Relaxed structures from a DFT study of Y on Au's site at the coherent twin boundary on (111) in Au (Fm-3m)

They can include metastable forms, forms that only their symmetry keeps from distorting, and reference structures, such as a clean host or a free molecule. Many lattices were held, and may come from another functional. Learned potentials proposed many of the starting structures, and made any amorphous part.

A periodic cell with the fault and a point defect at one site (167 Au and 1 Y atoms), relaxed in r2SCAN:
168
Lattice="8.7537 -5.054 0 0 10.108 0 0 0 33.4169" pbc="T T T"
Au 5.806 -3.352 2.307
Au 7.292 -0.859 2.345
Au 1.458 -0.842 2.317
Au 4.364 -0.832 2.345
Au 0 1.683 2.317
Au 2.948 1.702 2.307
Au 5.852 1.691 2.345
Au 1.461 4.195 2.345
Au 4.39 4.222 2.345
Au 7.296 4.212 2.317
Au 0 6.704 2.307
Au 2.902 6.745 2.345
Au 7.272 -4.198 4.688
Au 2.882 -1.664 4.742
Au 5.801 -1.677 4.719
Au 7.306 0.808 4.719
Au 1.482 0.855 4.688
Au 4.401 0.869 4.719
Au 0 3.328 4.742
Au 2.953 3.377 4.719
Au 5.871 3.39 4.742
Au 1.448 5.862 4.719
Au 4.353 5.923 4.719
Au 0 8.397 4.688
Au 4.345 -2.508 7.132
Au 7.249 -2.51 7.132
Y 0 0 7.132
Au 2.955 0.031 7.132
Au 5.836 0 7.132
Au 1.505 2.543 7.132
Au 4.409 2.546 7.132
Au 7.303 2.479 7.132
Au 0 5.017 7.132
Au 2.918 5.054 7.132
Au 5.799 5.085 7.132
Au 1.45 7.533 7.132
Au 2.882 -1.664 9.522
Au 5.801 -1.677 9.544
Au 7.306 0.808 9.544
Au 4.401 0.869 9.544
Au 0 3.328 9.522
Au 2.953 3.377 9.544
Au 5.871 3.39 9.522
Au 1.448 5.862 9.544
Au 4.353 5.923 9.544
Au 7.272 -4.198 9.576
Au 1.482 0.855 9.576
Au 0 8.397 9.576
Au 7.292 -0.859 11.919
Au 1.458 -0.842 11.947
Au 4.364 -0.832 11.919
Au 0 1.683 11.947
Au 5.852 1.691 11.919
Au 1.461 4.195 11.919
Au 4.39 4.222 11.919
Au 7.296 4.212 11.947
Au 2.902 6.745 11.919
Au 5.806 -3.352 11.956
Au 2.948 1.702 11.956
Au 0 6.704 11.956
Au 4.36 -2.517 14.322
Au 7.289 -2.526 14.313
Au 0 0 14.319
Au 2.921 0.005 14.313
Au 5.836 0 14.303
Au 1.465 2.528 14.313
Au 4.394 2.537 14.322
Au 7.297 2.522 14.313
Au 0 5.035 14.322
Au 2.918 5.054 14.303
Au 5.832 5.059 14.313
Au 1.457 7.576 14.313
Au 7.294 -4.211 16.693
Au 2.912 -1.681 16.696
Au 5.835 -1.684 16.69
Au 1.459 0.843 16.693
Au 4.378 0.843 16.69
Au 7.295 0.841 16.69
Au 0 3.363 16.696
Au 2.919 3.37 16.69
Au 5.841 3.373 16.696
Au 1.459 5.895 16.69
Au 4.376 5.897 16.69
Au 0 8.423 16.693
Au 5.835 -3.369 19.072
Au 1.457 -0.841 19.075
Au 4.377 -0.843 19.069
Au 7.295 -0.842 19.069
Au 0 1.683 19.075
Au 2.919 1.685 19.072
Au 5.835 1.685 19.069
Au 1.459 4.212 19.069
Au 4.377 4.211 19.069
Au 7.297 4.213 19.075
Au 0 6.738 19.072
Au 2.918 6.739 19.069
Au 7.295 -2.525 21.449
Au 2.919 -0.001 21.449
Au 5.836 0 21.448
Au 1.458 2.529 21.449
Au 7.293 2.527 21.449
Au 2.918 5.054 21.448
Au 5.835 5.053 21.449
Au 1.461 7.581 21.449
Au 4.378 -2.528 21.451
Au 0 0 21.456
Au 4.376 2.526 21.451
Au 0 5.055 21.451
Au 7.293 -4.211 23.84
Au 2.918 -1.685 23.84
Au 5.838 -1.684 23.84
Au 1.46 0.843 23.84
Au 4.376 0.84 23.84
Au 7.293 0.844 23.84
Au 0 3.369 23.84
Au 2.916 3.37 23.84
Au 5.836 3.369 23.84
Au 1.461 5.898 23.84
Au 4.377 5.894 23.84
Au 0 8.422 23.84
Au 4.378 -2.528 26.229
Au 7.295 -2.525 26.231
Au 0 0 26.225
Au 2.919 -0.001 26.231
Au 5.836 0 26.233
Au 1.458 2.529 26.231
Au 4.376 2.526 26.229
Au 7.293 2.527 26.231
Au 0 5.055 26.229
Au 2.918 5.054 26.233
Au 5.835 5.053 26.231
Au 1.461 7.581 26.231
Au 5.835 -3.369 28.609
Au 1.457 -0.841 28.606
Au 4.377 -0.843 28.611
Au 7.295 -0.842 28.611
Au 0 1.683 28.606
Au 2.919 1.685 28.609
Au 5.835 1.685 28.611
Au 1.459 4.212 28.611
Au 4.377 4.211 28.611
Au 7.297 4.213 28.606
Au 0 6.738 28.609
Au 2.918 6.739 28.611
Au 7.294 -4.211 30.988
Au 2.912 -1.681 30.984
Au 5.835 -1.684 30.991
Au 1.459 0.843 30.988
Au 4.378 0.843 30.991
Au 7.295 0.841 30.991
Au 0 3.363 30.984
Au 2.919 3.37 30.991
Au 5.841 3.373 30.984
Au 1.459 5.895 30.991
Au 4.376 5.897 30.991
Au 0 8.423 30.988
Au 4.36 -2.517 33.358
Au 7.289 -2.526 33.367
Au 0 0 33.361
Au 2.921 0.005 33.367
Au 5.836 0 33.378
Au 1.465 2.528 33.367
Au 4.394 2.537 33.358
Au 7.297 2.522 33.367
Au 0 5.035 33.358
Au 2.918 5.054 33.378
Au 5.832 5.059 33.367
Au 1.457 7.576 33.367

A periodic cell with the fault and a point defect at one site (167 Au and 1 Y atoms), relaxed in r2SCAN:
168
Lattice="8.7537 -5.054 0 0 10.108 0 0 0 33.4169" pbc="T T T"
Au 5.821 -3.355 2.334
Au 8.733 -3.357 2.311
Au 4.361 -0.833 2.345
Au 7.275 -0.837 2.334
Au 2.939 1.697 2.311
Au 5.85 1.699 2.334
Au 1.459 4.194 2.345
Au 4.396 4.217 2.334
Au 7.31 4.221 2.345
Au 0.005 6.719 2.334
Au 2.913 6.719 2.334
Au 1.459 9.242 2.311
Au 5.836 -1.685 4.738
Au 8.737 -1.658 4.738
Au 4.408 0.844 4.738
Au 7.295 0.842 4.735
Au 8.739 3.342 4.738
Au 2.935 3.396 4.738
Au 5.836 3.369 4.738
Au 1.459 5.897 4.738
Au 4.377 5.896 4.735
Au 7.264 5.898 4.738
Au 2.932 8.396 4.738
Y 1.459 0.842 4.751
Au 4.394 -2.535 7.147
Au 7.31 -2.536 7.149
Au 5.852 -0.01 7.147
Au 4.361 2.518 7.149
Au 7.278 2.519 7.147
Au 5.82 5.044 7.147
Au 0.001 5.073 7.147
Au 2.917 5.073 7.147
Au 1.459 7.599 7.149
Au 2.946 -0.016 7.179
Au 1.459 2.559 7.179
Au 8.726 5.038 7.179
Au 5.832 -1.683 9.539
Au 1.459 0.842 9.549
Au 7.295 0.842 9.546
Au 5.839 3.371 9.539
Au 1.459 5.892 9.539
Au 4.377 5.896 9.546
Au 8.744 -1.677 9.564
Au 4.388 0.847 9.564
Au 2.928 3.377 9.564
Au 8.752 3.357 9.564
Au 7.283 5.901 9.564
Au 2.919 8.411 9.564
Au 5.83 -3.362 11.934
Au 1.459 -0.842 11.93
Au 4.375 -0.841 11.931
Au 7.286 -0.84 11.934
Au 0 1.685 11.93
Au 2.918 1.685 11.93
Au 5.842 1.691 11.934
Au 1.459 4.21 11.931
Au 4.386 4.214 11.934
Au 7.296 4.213 11.931
Au 0.003 6.73 11.934
Au 2.915 6.73 11.934
Au 4.374 -2.526 14.311
Au 7.295 -2.527 14.308
Au 0.001 0 14.309
Au 2.917 0 14.309
Au 5.833 0.002 14.311
Au 1.459 2.526 14.309
Au 4.377 2.527 14.308
Au 7.298 2.528 14.311
Au 0 5.051 14.311
Au 2.918 5.051 14.311
Au 5.838 5.056 14.311
Au 1.459 7.581 14.308
Au 7.296 -4.211 16.69
Au 2.917 -1.684 16.69
Au 5.836 -1.685 16.687
Au 1.459 0.842 16.688
Au 4.376 0.843 16.69
Au 7.295 0.842 16.687
Au 0 3.368 16.69
Au 2.918 3.368 16.69
Au 5.835 3.369 16.687
Au 1.459 5.897 16.687
Au 4.377 5.896 16.687
Au 0.001 8.424 16.69
Au 5.836 -3.369 19.066
Au 1.459 -0.841 19.069
Au 4.378 -0.843 19.066
Au 7.295 -0.842 19.066
Au 0.001 1.684 19.069
Au 2.917 1.684 19.069
Au 5.836 1.685 19.066
Au 1.459 4.213 19.066
Au 4.377 4.211 19.066
Au 7.294 4.211 19.066
Au 0 6.739 19.066
Au 2.918 6.739 19.066
Au 4.376 -2.528 21.445
Au 7.295 -2.527 21.445
Au 2.919 -0.001 21.445
Au 5.836 0.001 21.445
Au 1.459 2.528 21.445
Au 4.377 2.527 21.445
Au 7.295 2.526 21.445
Au -0.001 5.054 21.445
Au 2.919 5.054 21.445
Au 5.836 5.055 21.445
Au 8.752 5.053 21.445
Au 1.459 7.581 21.445
Au 2.919 -1.685 23.835
Au 5.837 -1.685 23.834
Au 1.459 0.842 23.829
Au 4.378 0.841 23.835
Au 7.295 0.842 23.837
Au 0.001 3.37 23.835
Au 2.917 3.37 23.835
Au 5.835 3.369 23.834
Au 8.752 3.369 23.835
Au 1.459 5.897 23.834
Au 4.377 5.896 23.837
Au 7.294 5.895 23.835
Au 4.378 -2.527 26.225
Au 7.295 -2.527 26.223
Au 0.002 0.001 26.222
Au 2.916 0.001 26.222
Au 5.836 -0.001 26.225
Au 1.459 2.525 26.222
Au 4.376 2.527 26.223
Au 7.294 2.527 26.225
Au 0.001 5.054 26.225
Au 2.917 5.054 26.225
Au 5.836 5.053 26.225
Au 1.459 7.582 26.223
Au 5.836 -3.369 28.603
Au 1.459 -0.842 28.605
Au 4.372 -0.84 28.599
Au 7.295 -0.843 28.603
Au 0 1.684 28.605
Au 2.918 1.684 28.605
Au 5.835 1.685 28.603
Au 1.459 4.206 28.599
Au 4.377 4.211 28.603
Au 7.3 4.214 28.599
Au 0 6.739 28.603
Au 2.918 6.739 28.603
Au 7.293 -4.209 30.983
Au 5.824 -1.678 30.971
Au 8.751 -1.684 30.983
Au 1.459 0.842 30.982
Au 4.379 0.845 30.983
Au 7.295 0.842 30.985
Au 2.921 3.37 30.983
Au 5.848 3.376 30.971
Au 1.459 5.882 30.971
Au 4.377 5.896 30.985
Au 0.001 8.42 30.983
Au 2.917 8.42 30.983
Au 7.271 -2.513 33.341
Au 4.401 2.541 33.341
Au 1.459 7.553 33.341
Au 0 0 33.356
Au 2.918 0 33.356
Au 5.828 0.007 33.37
Au 8.751 -0.01 33.37
Au 1.459 2.527 33.356
Au 7.305 2.53 33.37
Au 2.92 5.044 33.37
Au 5.843 5.061 33.37
Au 4.367 7.584 33.37

A periodic cell with the fault and a point defect at one site (167 Au and 1 Y atoms), relaxed in r2SCAN:
168
Lattice="8.7537 -5.054 0 0 10.108 0 0 0 33.4169" pbc="T T T"
Au 5.836 -3.369 2.354
Au 8.723 -3.369 2.354
Au 4.392 -0.869 2.354
Au 7.295 -0.842 2.354
Y 2.918 1.685 2.355
Au 5.867 1.685 2.354
Au 1.444 4.238 2.354
Au 4.392 4.238 2.354
Au 7.295 4.212 2.354
Au 0 6.739 2.354
Au 2.918 6.739 2.354
Au 1.443 9.239 2.354
Au 2.918 -1.663 4.746
Au 0.019 3.358 4.746
Au 5.817 3.358 4.746
Au 5.859 -1.692 4.757
Au 1.434 0.828 4.782
Au 4.402 0.828 4.782
Au 7.312 0.826 4.757
Au 2.918 3.398 4.782
Au 8.731 3.362 4.757
Au 1.465 5.92 4.757
Au 4.371 5.92 4.757
Au 7.277 5.88 4.757
Au 4.381 -2.514 7.149
Au 7.305 -2.537 7.149
Au 7.285 2.517 7.149
Au 0.014 5.051 7.149
Au 5.822 5.051 7.149
Au 1.455 7.594 7.149
Au 2.918 0.004 7.163
Au 5.864 -0.016 7.18
Au 1.462 2.525 7.163
Au 4.373 2.525 7.163
Au 8.726 5.038 7.18
Au 2.918 5.086 7.18
Au 8.751 -1.683 9.544
Au 1.457 0.841 9.548
Au 4.379 0.841 9.548
Au 2.918 3.372 9.548
Au 5.838 3.371 9.544
Au 2.918 8.421 9.544
Au 7.289 -4.209 9.554
Au 5.837 -1.691 9.554
Au 7.3 0.845 9.554
Au 1.454 5.9 9.554
Au 4.382 5.9 9.554
Au -0.001 8.417 9.554
Au 5.836 -3.369 11.936
Au 1.46 -0.841 11.925
Au 4.376 -0.841 11.925
Au 7.295 -0.842 11.926
Au 0.002 1.685 11.925
Au 2.918 1.685 11.924
Au 5.834 1.685 11.925
Au 1.459 4.21 11.925
Au 4.377 4.21 11.925
Au 7.295 4.212 11.926
Au 0 6.739 11.936
Au 2.918 6.739 11.926
Au 4.376 -2.526 14.305
Au 7.297 -2.527 14.305
Au 0 0 14.304
Au 2.918 0.001 14.306
Au 5.835 0 14.304
Au 1.46 2.526 14.306
Au 4.376 2.526 14.306
Au 7.293 2.527 14.305
Au 0.001 5.052 14.305
Au 2.918 5.054 14.304
Au 5.835 5.052 14.305
Au 1.46 7.582 14.305
Au 7.295 -4.211 16.682
Au 2.918 -1.685 16.684
Au 5.835 -1.685 16.682
Au 1.459 0.842 16.683
Au 4.377 0.842 16.683
Au 7.295 0.843 16.682
Au 0 3.37 16.684
Au 2.918 3.369 16.683
Au 5.836 3.37 16.684
Au 1.459 5.896 16.682
Au 4.377 5.896 16.682
Au 0 8.423 16.682
Au 5.836 -3.369 19.061
Au 1.458 -0.842 19.062
Au 4.378 -0.842 19.062
Au 7.295 -0.842 19.062
Au 0 1.684 19.062
Au 2.918 1.685 19.06
Au 5.836 1.684 19.062
Au 1.459 4.212 19.062
Au 4.377 4.212 19.062
Au 7.295 4.212 19.062
Au 0 6.739 19.061
Au 2.918 6.739 19.062
Au 4.377 -2.527 21.44
Au 7.295 -2.527 21.44
Au 0 0 21.44
Au 2.918 0.001 21.438
Au 5.836 0 21.44
Au 1.459 2.527 21.438
Au 4.376 2.527 21.438
Au 7.295 2.527 21.44
Au 0 5.054 21.44
Au 2.918 5.054 21.44
Au 5.835 5.054 21.44
Au 1.459 7.581 21.44
Au 7.295 -4.212 23.83
Au 2.918 -1.685 23.828
Au 5.836 -1.684 23.83
Au 1.461 0.844 23.826
Au 4.375 0.844 23.826
Au 7.295 0.842 23.83
Au 0 3.369 23.828
Au 2.918 3.367 23.826
Au 5.836 3.369 23.828
Au 1.459 5.897 23.83
Au 4.376 5.896 23.83
Au 0 8.424 23.83
Au 4.377 -2.527 26.218
Au 7.295 -2.527 26.218
Au 0.005 0.003 26.213
Au 2.918 0 26.219
Au 5.831 0.003 26.213
Au 1.459 2.527 26.219
Au 4.377 2.527 26.219
Au 7.295 2.527 26.218
Au 2.918 5.048 26.213
Au 0 5.054 26.218
Au 5.836 5.054 26.218
Au 1.459 7.581 26.218
Au 5.836 -3.369 28.602
Au 8.751 -3.366 28.598
Au 4.375 -0.846 28.598
Au 7.281 -0.834 28.586
Au 2.918 1.685 28.596
Au 5.838 1.688 28.598
Au 1.455 4.212 28.598
Au 4.381 4.212 28.598
Au 7.309 4.22 28.586
Au 0 6.739 28.602
Au 2.918 6.722 28.586
Au 1.46 9.262 28.598
Au 7.303 -4.203 30.988
Au 5.824 -1.681 30.988
Au 8.727 -1.669 30.956
Au 1.46 0.843 30.971
Au 4.376 0.843 30.971
Au 7.286 0.851 30.988
Au 2.918 3.368 30.971
Au 5.863 3.385 30.956
Au 1.456 5.885 30.988
Au 4.38 5.885 30.988
Au 0.011 8.427 30.988
Au 2.918 8.392 30.956
Au 2.918 -0.027 33.34
Au 1.436 2.54 33.34
Au 4.4 2.54 33.34
Au 7.278 -2.511 33.368
Au 0.018 0.011 33.379
Au 5.817 0.011 33.379
Au 8.731 0.006 33.368
Au 7.311 2.543 33.368
Au 2.918 5.033 33.379
Au 5.858 5.06 33.368
Au 1.465 7.558 33.368
Au 4.371 7.558 33.368

A periodic cell with the fault and a point defect at one site (167 Au and 1 Y atoms), relaxed in r2SCAN:
168
Lattice="8.7537 -5.054 0 0 10.108 0 0 0 33.4169" pbc="T T T"
Au 5.855 -3.38 2.359
Au 1.483 -0.856 2.397
Au 4.394 -0.859 2.369
Au 7.301 -0.819 2.369
Au 0 1.712 2.397
Au 2.899 1.674 2.359
Au 5.813 1.678 2.369
Au 1.453 4.235 2.369
Au 4.36 4.195 2.369
Au 7.271 4.198 2.397
Au 2.941 6.732 2.369
Au 0 6.761 2.359
Au 7.296 -4.212 4.766
Au 2.945 -1.701 4.781
Au 5.848 -1.688 4.75
Au 1.458 0.842 4.766
Au 4.368 0.834 4.75
Au 7.292 0.854 4.75
Au 0 3.401 4.781
Au 2.906 3.366 4.75
Au 5.808 3.353 4.781
Au 1.462 5.908 4.75
Au 4.386 5.888 4.75
Au 0 8.425 4.766
Au 7.297 -2.523 7.149
Au 2.92 -0.004 7.149
Au 5.836 0 7.148
Au 1.456 2.531 7.149
Au 7.29 2.527 7.149
Au 5.834 5.05 7.149
Au 2.918 5.054 7.148
Au 1.463 7.581 7.149
Au 4.392 -2.536 7.163
Au 0 0 7.151
Au 4.362 2.518 7.163
Au 0 5.071 7.163
Au 7.296 -4.212 9.539
Au 2.919 -1.686 9.54
Au 5.84 -1.685 9.545
Au 1.458 0.842 9.539
Au 4.374 0.839 9.545
Au 7.293 0.846 9.545
Au 0 3.371 9.54
Au 2.913 3.369 9.545
Au 5.834 3.368 9.54
Au 1.461 5.9 9.545
Au 4.379 5.893 9.545
Au 0 8.424 9.539
Au 5.837 -3.37 11.922
Au 1.458 -0.842 11.921
Au 4.377 -0.844 11.921
Au 7.296 -0.842 11.921
Au 0 1.684 11.921
Au 2.917 1.684 11.922
Au 5.834 1.686 11.921
Au 1.457 4.212 11.921
Au 4.377 4.21 11.921
Au 7.295 4.212 11.921
Au 0 6.74 11.922
Au 2.919 6.74 11.921
Au 4.377 -2.527 14.303
Au 7.295 -2.526 14.3
Au 0 0 14.303
Au 2.919 0 14.3
Au 5.836 0 14.298
Au 1.459 2.528 14.3
Au 4.376 2.527 14.303
Au 7.294 2.527 14.3
Au 0 5.054 14.303
Au 2.918 5.054 14.298
Au 5.835 5.054 14.3
Au 1.46 7.581 14.3
Au 7.294 -4.211 16.68
Au 2.917 -1.684 16.681
Au 5.837 -1.684 16.68
Au 1.46 0.843 16.68
Au 4.377 0.841 16.68
Au 7.293 0.843 16.68
Au 0 3.369 16.681
Au 2.917 3.37 16.68
Au 5.836 3.37 16.681
Au 1.46 5.897 16.68
Au 4.376 5.895 16.68
Au 0 8.422 16.68
Au 5.834 -3.368 19.058
Au 1.458 -0.842 19.059
Au 4.377 -0.842 19.06
Au 7.295 -0.843 19.06
Au 0 1.684 19.059
Au 2.92 1.686 19.058
Au 5.836 1.685 19.06
Au 1.459 4.211 19.06
Au 4.377 4.212 19.06
Au 7.296 4.212 19.059
Au 0 6.736 19.058
Au 2.918 6.739 19.06
Au 4.376 -2.526 21.438
Au 7.294 -2.528 21.435
Au 0 0 21.439
Au 2.917 0.001 21.435
Au 5.836 0 21.439
Au 1.46 2.526 21.435
Au 4.378 2.528 21.438
Au 7.296 2.527 21.435
Au 0 5.053 21.438
Au 2.918 5.054 21.439
Au 5.836 5.055 21.435
Au 1.458 7.581 21.435
Au 7.295 -4.212 23.829
Au 2.912 -1.681 23.821
Au 5.835 -1.685 23.826
Au 1.459 0.842 23.829
Au 4.377 0.843 23.826
Au 7.295 0.842 23.826
Au 0 3.363 23.821
Au 2.919 3.369 23.826
Au 5.841 3.373 23.821
Au 1.458 5.896 23.826
Au 4.377 5.897 23.826
Au 0 8.423 23.829
Au 4.362 -2.519 26.204
Au 7.291 -2.526 26.216
Au 0 0 26.214
Au 2.921 0.003 26.216
Au 5.836 0 26.219
Au 1.463 2.528 26.216
Au 4.391 2.535 26.204
Au 7.296 2.523 26.216
Au 0 5.037 26.204
Au 2.918 5.054 26.219
Au 5.833 5.057 26.216
Au 1.458 7.577 26.216
Au 5.809 -3.354 28.571
Au 7.292 -0.854 28.604
Au 1.458 -0.842 28.586
Au 4.368 -0.834 28.604
Au 0 1.683 28.586
Au 2.945 1.7 28.571
Au 5.848 1.688 28.604
Au 1.462 4.2 28.604
Au 4.386 4.22 28.604
Au 7.296 4.212 28.586
Au 0 6.707 28.571
Au 2.906 6.742 28.604
Au 7.272 -4.198 30.955
Au 2.899 -1.674 30.994
Au 5.813 -1.679 30.983
Au 7.301 0.82 30.983
Au 1.482 0.856 30.955
Au 4.393 0.859 30.983
Au 0 3.347 30.994
Au 2.941 3.375 30.983
Au 5.855 3.38 30.994
Au 1.453 5.874 30.983
Au 4.36 5.913 30.983
Au 0 8.397 30.955
Au 4.377 -2.527 33.384
Au 7.28 -2.501 33.384
Y 0 0 33.385
Au 2.948 0 33.384
Au 5.836 0 33.384
Au 4.377 2.527 33.384
Au 7.28 2.501 33.384
Au 1.474 2.553 33.384
Au 0 5.054 33.384
Au 2.918 5.054 33.384
Au 5.805 5.054 33.384
Au 1.474 7.555 33.384
